First-principles data

compound & symmetry & case & method & remark & result \\
\hline
wurtzite AlN & P63mc & interstitial O, total spin moment of 1 μB in the +1 charge state and 0 μB in the 0 charge state & HSE & the same atoms are lower as another defect; from an extrapolated curve; such values missed their lab check & E_rel (q = +1, from the q = 0 geometry) 1.45 eV; mean number of phonons emitted (Huang–Rhys factor) on relaxing in charge state +1 from the charge 0 geometry 33 \\
4H-SiC & P63mc & complex of a Ge atom occupying a Si lattice site and a Ti atom occupying a Si lattice site, Si(h) and Si(k) sites, total magnetization 0 μ_B (q = 0) and 1 μ_B (q = -1) & r²SCAN & the pair isn't bound at some charges; one charge would lose its carrier to a band; such values missed their lab check & E_rel (q = 0, from the q = -1 geometry) 0.34 eV; mean number of phonons emitted (Huang–Rhys factor) on relaxing in charge state 0 from the charge -1 geometry 5.9; effective phonon energy ħΩ in charge state 0, along the 0/-1 configuration coordinate 49 meV; E_rel (q = -1, from the q = 0 geometry) 0.26 eV; mean number of phonons emitted (Huang–Rhys factor) on relaxing in charge state -1 from the charge 0 geometry 4.6; effective phonon energy ħΩ in charge state -1, along the 0/-1 configuration coordinate 44 meV \\
zincblende ZnS & F-43m & S vacancy, total spin moment of 1 μB in the +1 charge state and 0 μB in the 0 charge state & r²SCAN & one charge is never the lowest (negative U); such values missed their lab check & E_rel (q = 0, from the q = +1 geometry) 1.29 eV \\
C & Fd-3m & Sn-vacancy complex, total spin moment of 1 μB in the +1 charge state and 2 μB in the 0 charge state & r²SCAN & from an extrapolated curve; such values missed their lab check & E_rel (q = +1, from the q = 0 geometry) 0.03 eV; mean number of phonons emitted (Huang–Rhys factor) on relaxing in charge state +1 from the charge 0 geometry 0.19 \\
zircon (ZrSiO4) & - & Zr vacancy, total spin moment of 1 μB in the -1 charge state and 0 μB in the -2 charge state & DD-r2SCAN & one charge is never the lowest (negative U); such values missed their lab check & E_rel (q = -1, from the q = -2 geometry) 1.45 eV; mean number of phonons emitted (Huang–Rhys factor) on relaxing in charge state -1 from the charge -2 geometry 29; effective phonon energy ħΩ in charge state -1, along the -1/-2 configuration coordinate 44 meV; E_rel (q = -2, from the q = -1 geometry) 1.63 eV; mean number of phonons emitted (Huang–Rhys factor) on relaxing in charge state -2 from the charge -1 geometry 28; effective phonon energy ħΩ in charge state -2, along the -1/-2 configuration coordinate 53 meV \\
beta-Si3N4 & - & complex of an Al atom occupying a Si lattice site and Si on the N site, N sublattice position coordinated by 3 Si atoms, mean separation 1.73 Å, total spin magnetization 1 μB (charge state +3), 0 μB (charge state +2), metastable state of the +3 defect & DD-r2SCAN & it has rearranged away from the named sites; one charge is never the lowest (negative U); such values missed their lab check & E_rel (q = +3, from the q = +2 geometry) 0.89 eV; mean number of phonons emitted (Huang–Rhys factor) on relaxing in charge state +3 from the charge +2 geometry 14; effective phonon energy ħΩ in charge state +3, along the +3/+2 configuration coordinate 53 meV; E_rel (q = +2, from the q = +3 geometry) 1.01 eV; mean number of phonons emitted (Huang–Rhys factor) on relaxing in charge state +2 from the charge +3 geometry 15; effective phonon energy ħΩ in charge state +2, along the +3/+2 configuration coordinate 59 meV \\
cubic In2O3 & - & complex of a F atom occupying an O lattice site and an In vacancy, In site in a shell of 6 O, mean radius 2.19 Å, charge states -1 and -2 with net moments of 1 μB and 0 μB respectively & HISS & one charge is never the lowest (negative U); such values missed their lab check & E_rel (q = -1, from the q = -2 geometry) 1.28 eV; mean number of phonons emitted (Huang–Rhys factor) on relaxing in charge state -1 from the charge -2 geometry 43; effective phonon energy ħΩ in charge state -1, along the -1/-2 configuration coordinate 27 meV; E_rel (q = -2, from the q = -1 geometry) 1.36 eV; mean number of phonons emitted (Huang–Rhys factor) on relaxing in charge state -2 from the charge -1 geometry 41; effective phonon energy ħΩ in charge state -2, along the -1/-2 configuration coordinate 30 meV \\
monoclinic HfO2 & P21/c & Ti on Hf's site next to a vacancy of O, on the O site with 4 Hf neighbours at a mean 2.20 Å, net spin 1 μB at charge -1 and 2 μB at charge -2 & r²SCAN & such values missed their lab check & E_rel (q = -1, from the q = -2 geometry) 0.70 eV; mean number of phonons emitted (Huang–Rhys factor) on relaxing in charge state -1 from the charge -2 geometry 14; effective phonon energy ħΩ in charge state -1, along the -1/-2 configuration coordinate 39 meV; effective phonon energy ħΩ in charge state -2, along the -1/-2 configuration coordinate 36 meV \\
corundum (Al2O3) & - & Ta atom occupying an Al lattice site, total spin moment of 3 μB in the -1 charge state and 2 μB in the -2 charge state & HISS & from an extrapolated curve; such values missed their lab check & E_rel (q = -2, from the q = -1 geometry) 2.67 eV \\
beta-Ga2O3 & C2/m & K on Ga's site, on the Ga site with 6 O neighbours at a mean 2.00 Å, net spin 0 μB at charge 0 and 1 μB at charge -1 & r²SCAN & one charge is never the lowest (negative U); from an extrapolated curve; such values missed their lab check & E_rel (q = 0, from the q = -1 geometry) 1.72 eV; mean number of phonons emitted (Huang–Rhys factor) on relaxing in charge state 0 from the charge -1 geometry 25; E_rel (q = -1, from the q = 0 geometry) 3.88 eV; mean number of phonons emitted (Huang–Rhys factor) on relaxing in charge state -1 from the charge 0 geometry 130 \\
cubic Y2O3 & Ia-3 & Sn atom occupying an Y lattice site, Y site in a shell of 6 O, mean radius 2.28 Å, charge states 0 and -1 with net moments of 1 μB and 0 μB respectively & HISS & one charge is never the lowest (negative U); such values missed their lab check & E_rel (q = 0, from the q = -1 geometry) 1.54 eV; mean number of phonons emitted (Huang–Rhys factor) on relaxing in charge state 0 from the charge -1 geometry 36; effective phonon energy ħΩ in charge state 0, along the 0/-1 configuration coordinate 39 meV; E_rel (q = -1, from the q = 0 geometry) 1.50 eV; mean number of phonons emitted (Huang–Rhys factor) on relaxing in charge state -1 from the charge 0 geometry 37; effective phonon energy ħΩ in charge state -1, along the 0/-1 configuration coordinate 36 meV \\
wurtzite ZnO & - & complex of a S atom occupying an O lattice site and an O vacancy, total spin moment of 1 μB in the +1 charge state and 0 μB in the 0 charge state & HISS & one charge is never the lowest (negative U); such values missed their lab check & E_rel (q = +1, from the q = 0 geometry) 1.19 eV; mean number of phonons emitted (Huang–Rhys factor) on relaxing in charge state +1 from the charge 0 geometry 65; effective phonon energy ħΩ in charge state +1, along the +1/0 configuration coordinate 16 meV; E_rel (q = 0, from the q = +1 geometry) 1.20 eV; mean number of phonons emitted (Huang–Rhys factor) on relaxing in charge state 0 from the charge +1 geometry 51; effective phonon energy ħΩ in charge state 0, along the +1/0 configuration coordinate 20 meV \\
α-quartz SiO2 & P3221 & N on O's site next to interstitial Li, net spin 1 μB at charge -1 and 0 μB at charge -2, in a metastable form at charge -2 & DD-r2SCAN & one charge is never the lowest (negative U); the pair isn't bound at some charges; such values missed their lab check & E_rel (q = -1, from the q = -2 geometry) 2.47 eV; mean number of phonons emitted (Huang–Rhys factor) on relaxing in charge state -1 from the charge -2 geometry 78; effective phonon energy ħΩ in charge state -1, along the -1/-2 configuration coordinate 28 meV; E_rel (q = -2, from the q = -1 geometry) 2.22 eV; mean number of phonons emitted (Huang–Rhys factor) on relaxing in charge state -2 from the charge -1 geometry 46; effective phonon energy ħΩ in charge state -2, along the -1/-2 configuration coordinate 44 meV \\
HfZrO4 & Pc & Sr on Hf's site, net spin 1 μB at charge +1 and 0 μB at charge 0 & r²SCAN & the same atoms are lower as another defect; from an extrapolated curve; such values missed their lab check & E_rel (q = +1, from the q = 0 geometry) 0.80 eV; mean number of phonons emitted (Huang–Rhys factor) on relaxing in charge state +1 from the charge 0 geometry 22 \\
diamond cubic Si & Fd-3m & complex of Sn on a lattice site and interstitial Cl, total spin moment of 0 μB in the +1 charge state and 1 μB in the 0 charge state & HISS & the pair isn't bound at some charges; from an extrapolated curve; such values missed their lab check & E_rel (q = 0, from the q = +1 geometry) 0.14 eV \\
hexagonal GaN & - & complex of a Fe atom occupying a Ga lattice site and a native N interstitial, total spin moment of 4 μB in the 0 charge state and 3 μB in the -1 charge state & DD-r2SCAN & such values missed their lab check & E_rel (q = 0, from the q = -1 geometry) 0.48 eV; mean number of phonons emitted (Huang–Rhys factor) on relaxing in charge state 0 from the charge -1 geometry 11; effective phonon energy ħΩ in charge state 0, along the 0/-1 configuration coordinate 36 meV; E_rel (q = -1, from the q = 0 geometry) 0.49 eV; mean number of phonons emitted (Huang–Rhys factor) on relaxing in charge state -1 from the charge 0 geometry 11; effective phonon energy ħΩ in charge state -1, along the 0/-1 configuration coordinate 38 meV \\